Simulation summary

HSE06+BSE predicts that the calcium scandium oxide CaSc2O4 in Fd-3m, #227 has a binding energy of the first direct exciton of 0.692 eV, an energy of the first bright exciton of 5.158 eV and a RI at 589 nm (incl. excitons) of 2.033.
HSE06+BSE predicts that the calcium mercury fluoride Ca2HgF6 in Immm, #71 (-1.2% biaxial strain in the (001) plane) has a binding energy of the first direct exciton of 1.691 eV and a RI at 589 nm (incl. excitons) of 1.657.
HSE06+BSE predicts that KAuSe2O8 in P-1 (on the lattice of RbAuSe2O8) has a binding energy of the first direct exciton of 2.477 eV and an energy of the first bright exciton of 2.744 eV.
HSE06+BSE gives AlB2N3 in I-4m2, #119 (-0.5% biaxial strain in the (001) plane) a binding energy of the first direct exciton of 0.336 eV and a RI at 589 nm (incl. excitons) of 2.183.
G0W0+BSE gives double perovskite TaAlSr2O6 in Fm-3m, #225 a binding energy of the first direct exciton of 0.734 eV and a RI at 589 nm (incl. excitons) of 2.076.
HSE06+BSE predicts that the rubidium magnesium thallium fluoride RbMgTlF4 in I4mm, #107 (on the lattice of KMgTlF4) has a binding energy of the first direct exciton of 0.909 eV, an energy of the first bright exciton of 4.349 eV and a RI at 589 nm (incl. excitons) of 1.837.
HSE06+BSE predicts that ScOF in Pnma, #62 has a binding energy of the first direct exciton of 1.159 eV, an energy of the first bright exciton of 5.943 eV and a RI at 589 nm (incl. excitons) of 1.984.
HSE06+BSE gives Ba3V2O8 in R-3m a binding energy of the first direct exciton of 1.957 eV, an energy of the first bright exciton of 4.126 eV and a RI at 589 nm (incl. excitons) of 1.994.
HSE06+BSE gives H2P2ZrO6 in P-3m1 a binding energy of the first direct exciton of 1.160 eV, an energy of the first bright exciton of 5.510 eV and a RI at 589 nm (incl. excitons) of 1.806.
HSE06+BSE predicts that GaPO4 in I-4 has a binding energy of the first direct exciton of 1.405 eV, an energy of the first bright exciton of 6.139 eV and a RI at 589 nm (incl. excitons) of 1.607. In experiments on GaPO4 (cristobalite type), the refractive index is 1.56 (at 589 nm).
HSE06+BSE predicts that the zinc bromide ZnBr2 in P-3m1, #164 has a binding energy of the first direct exciton of 0.728 eV and a RI at 589 nm (incl. excitons) of 2.202. Experiment gives ZnBr2 (I41/acd) a refractive index of 1.818 (at 589 nm).
G0W0+BSE gives the sodium silver fluoride NaAgF2 in P21/m, #11 (+1% uniaxial strain along [100]) a binding energy of the first direct exciton of 1.326 eV, an energy of the first bright exciton of 3.178 eV and a RI at 589 nm (incl. excitons) of 1.659.
HSE06+BSE gives tetragonal WSrO4 a binding energy of the first direct exciton of 2.003 eV, an energy of the first bright exciton of 4.342 eV and a RI at 589 nm (incl. excitons) of 1.945. Experiment gives it a refractive index of 1.8947 (scheelite, single crystal, at 589.3 nm, in the basal plane, minimum deviation prism).
HSE06+BSE predicts that SeO2 in Pmc21, #26 (+3% uniaxial strain along [010]) has a binding energy of the first direct exciton of 1.295 eV, an energy of the first bright exciton of 4.229 eV and a RI at 589 nm (incl. excitons) of 2.111. Experiment gives unstrained SeO2 (P42/mbc) a refractive index of 1.76 (at 589 nm).
G0W0+BSE predicts that Cs2Li2HfSe4 in C222 has a binding energy of the first direct exciton of 0.963 eV, an energy of the first bright exciton of 3.725 eV and a RI at 589 nm (incl. excitons) of 2.116.
HSE06+BSE gives CsICl2 in P63/mmc, #194 a binding energy of the first direct exciton of 2.936 eV.
HSE06+BSE predicts that NaLiSrBr4 in Cm has a binding energy of the first direct exciton of 0.645 eV, an energy of the first bright exciton of 4.819 eV and a RI at 589 nm (incl. excitons) of 1.866.
HSE06+BSE predicts that MgCa2N6C6O6 in R-3, #148 has a binding energy of the first direct exciton of 1.522 eV, an energy of the first bright exciton of 4.434 eV and a RI at 589 nm (incl. excitons) of 1.969.
HSE06+BSE gives MgP2O6 in P-31m, #162 a binding energy of the first direct exciton of 0.859 eV, an energy of the first bright exciton of 7.899 eV and a RI at 589 nm (incl. excitons) of 1.744. When MgP2O6 (amorphous) is measured, the refractive index is 1.4974 (at 546.06 nm, melt-quenched glass).
HSE06+BSE gives Li7O2Cl3 in I4/mmm, #139 (at 3 GPa) a binding energy of the first direct exciton of 0.783 eV, an energy of the first bright exciton of 6.141 eV and a RI at 589 nm (incl. excitons) of 1.862.
HSE06+BSE predicts that SnTi2PbSrO8 in Cm, #8 (on the lattice of SrCaTi2SnO8) has a binding energy of the first direct exciton of 0.584 eV and a RI at 589 nm (incl. excitons) of 2.324.
HSE06+BSE predicts that ferroelectric LiNbO3 in R3c has a binding energy of the first direct exciton of 0.700 eV, an energy of the first bright exciton of 4.566 eV and a RI at 589 nm (incl. excitons) of 2.365. Experiment gives it a refractive index of 2.3 (at 515 nm).
HSE06+BSE gives the potassium tin fluoride KSnF3 in P21/m, #11 a binding energy of the first direct exciton of 1.276 eV, an energy of the first bright exciton of 3.365 eV and a RI at 589 nm (incl. excitons) of 1.954.
HSE06+BSE gives MgRbP3O6 in R3, #146 a binding energy of the first direct exciton of 0.970 eV, an energy of the first bright exciton of 4.498 eV and a RI at 589 nm (incl. excitons) of 1.864.